First-principles data

Calculations on a (10-10)-oriented surface of Zr5Si3B (P6_3/mcm) with r2SCAN yield a work function of 4.4 eV. Calculations on a (11-22)-oriented surface of HfBe2 (P6/mmm) with r2SCAN yield a work function of 4.0 eV. With r2SCAN, we obtain for the (011) surface of Hf2Sn (Pnma) a work function of 4.1 eV. With r2SCAN+rVV10, we obtain for a (1 0 0)-oriented surface of CaPdIn4 (Cmcm) a work function of 4.1 eV. With r2SCAN+D4, we obtain for the (001) surface of Nb2PtTe6 (C2/m) a work function of 5.1 eV. With r2SCAN+rVV10, we obtain for a (0 1 0)-oriented surface of tin monosulfide (Cmcm) a work function of 5.7 eV. In experiments on SnS (Pnma), the work function is 4.32 eV (single crystal, 300 K, XPS secondary electron cutoff). Calculations on a (1 1 0)-oriented surface of yttrium hexaboride (Pm-3m) with r2SCAN yield a work function of 3.8 eV. As measured, YB6 (Pm-3m) has a work function of 2.2 eV. With r2SCAN, we obtain for a (0001)-oriented surface of Ba3IrN3 (P6_3/m) a work function of 2.5 eV. With r2SCAN, we obtain for the (331) surface of Heusler Co2FeGe (Fm-3m) a work function of 4.3 eV. With r2SCAN, we obtain for a (0 1 0)-oriented surface of MnPt5 (Cmmm) a work function of 5.5 eV. With r2SCAN, we obtain for a (1 5 1)-oriented surface of Fe2Ni (Cmcm) a work function of 4.5 eV. With r2SCAN, we obtain for a (11-20)-oriented surface of Zr2RhAl3 (R-3m) a work function of 4.2 eV. With r2SCAN, we obtain for a (0 1 2)-oriented surface of HfZr2C2 (Fddd) a work function of 3.1 eV. With r2SCAN, we obtain for a (1 1 1)-oriented surface of lithium hexaboride (Pm-3m) a work function of 5.6 eV. With r2SCAN, we obtain for the (0001) surface of ErFe6Ge6 (P6/mmm) a work function of 5.2 eV. Calculations on a (10-13)-oriented surface of MAX-phase Hf2SnN with r2SCAN yield a work function of 3.9 eV.